Within PBE-D4, SiO2 zeolite TON with 12 bridging CF2 groups is found to have a K (uniform strain) of 44.6 GPa, a zero-frequency dielectric constant of 3.98 and a H2O binding energy of 30.1 kJ mol⁻¹.